Computed values

| Formula | Space group | Theory | Near-Fermi-level density of states (DOS, window half-width ≈ 0.2 eV) [states/eV per atom] |
|---|---|---|---|
| CaNiRh | Imma | MS0 | 0.682 |